compound, space group, case, theory, adsorption energy of F by HSE06 [eV]
monoclinic Y2O2(O2), #12, (1 1 -1) slab, the study of adsorption in HSE06 (starting from r2SCAN's structures), 0.84
hexagonal LuInO3, #185, (11-20) slab, the study of adsorption in HSE06 (starting from r2SCAN's structures), 0.91
orthorhombic Y3AlO6, #36, (1 1 0) slab, the study of adsorption in HSE06 (starting from r2SCAN's structures), 0.69
monoclinic Ba6Y2Al4O15, #13, (0 1 3) slab, the study of adsorption in HSE06 (starting from r2SCAN's structures), -0.882
rhombohedral magnesium hafnate (MgHfO3), #148, "(0001) slab, slab: large", the study of adsorption in HSE06 (starting from r2SCAN's structures), 2.137
MgSc2O4, Fd-3m, (100) surface, the study of adsorption in HSE06 (starting from r2SCAN's structures), 1.09
tetragonal Ba3Hf2O7, #139, (0 0 1) slab, the study of adsorption in HSE06 (starting from r2SCAN's structures), 0.93
cubic Sr3CaO4, #221, (1 1 0) slab, the study of adsorption in HSE06 (starting from r2SCAN's structures), 0.38